With DFT-r2SCAN, we obtain for the 3C-SiC(100)/Rh interface a γ_int of 0.44 J m-2.
With a dielectric-dependent hybrid + spin-orbit coupling, we obtain for LaScO3/KTaO3 on LaAl0.5Lu0.5O3(001) a valence band lineup (LaScO₃ measured from KTaO₃) of 0.122 eV, a computed Eg(LaScO₃) of 6.201 eV and a computed Eg(KTaO₃) of 3.777 eV.
With r2SCAN+rVV10, we obtain for Pn-3m SiC2N4(110) on Cc Ga2Se3(010) a work of separation W_sep of 0.51 J m-2, a shortest interatomic distance across the interface of 1.86 Å and an interfacial dipole energy of 0.33 eV.
With r2SCAN+rVV10, we obtain for Mo(100) [Im-3m] on Sr₃GeO(010) [Pnma] a shortest interatomic distance across the interface of 1.94 Å and an interfacial dipole energy of 1.65 eV.